First-principles data

the gas-phase reaction Nb(N(CH3)2)5 → NbH(N(CH3)2)4 + CH3NCH2 was studied in transition-state theory on r2SCAN-D4//PBE0-D3(BJ) with Lindemann falloff (remark: the same calculation in ωB97M-V missed its lab check on main-group rates; the saddle lies below the separated products), where its log10 k(T, p) in s⁻¹ for T = 300 °C, p = 100 Pa, bath gas N2 equals -0.8. WCl6 adsorbed at the fluorinated (-111) face of monoclinic HfO2, 18.3 F per square nanometre (adsorbed without dissociation, 0.76/nm²) was studied in rev-vdW-DF2//r2SCAN+rVV10 (remark: not checked against measurements; the surface is metastable, as it has a lower form), where its ΔE_ads (negative means binding) equals -0.39 eV.